Fe0.82Co0.08B0.1 glass by r²SCAN (remark: a learned potential made the glass) -> harmonic heat capacity (500 K) 0.463 J/(g K), harmonic heat capacity (600 K) 0.469 J/(g K)
Zr0.74Ir0.26 glass by r²SCAN (remark: a learned potential made the glass) -> harmonic heat capacity (500 K) 0.209 J/(g K), harmonic heat capacity (600 K) 0.210 J/(g K)
C-H glass (9 at.% H, balance C, 2.639 g/cm3) by r²SCAN+rVV10 (remark: a learned potential made the glass) -> harmonic heat capacity (500 K) 1.29 J/(g K), harmonic heat capacity (600 K) 1.48 J/(g K)
Si0.15Sb0.21Te0.64 glass by r²SCAN+rVV10 (remark: a learned potential made the glass) -> harmonic heat capacity (500 K) 0.220 J/(g K), harmonic heat capacity (600 K) 0.221 J/(g K)
Al0.47Si0.33Hf0.2O1.765 glass by r²SCAN+rVV10 (remark: a learned potential made the glass) -> harmonic heat capacity (500 K) 0.664 J/(g K), harmonic heat capacity (600 K) 0.700 J/(g K)
amorphous As31Se52Te17 by r²SCAN+rVV10 (remark: a learned potential made the glass) -> harmonic heat capacity (100 K) 0.212 J/(g K), harmonic heat capacity (150 K) 0.247 J/(g K), harmonic heat capacity (200 K) 0.264 J/(g K), harmonic heat capacity (250 K) 0.273 J/(g K), harmonic heat capacity (300 K) 0.278 J/(g K), harmonic heat capacity (400 K) 0.283 J/(g K)
C-Si-H glass (10 at.% Si and 5 at.% H, balance C, 2.803 g/cm3) by r²SCAN+rVV10 (remark: a learned potential made the glass) -> harmonic heat capacity (100 K) 0.108 J/(g K), harmonic heat capacity (150 K) 0.248 J/(g K), harmonic heat capacity (200 K) 0.407 J/(g K), harmonic heat capacity (250 K) 0.570 J/(g K), harmonic heat capacity (300 K) 0.725 J/(g K), harmonic heat capacity (400 K) 0.992 J/(g K)
amorphous Si70Al15Sr15 oxide by r²SCAN+rVV10 (remark: a learned potential made the glass) -> harmonic heat capacity (500 K) 0.852 J/(g K), harmonic heat capacity (600 K) 0.903 J/(g K)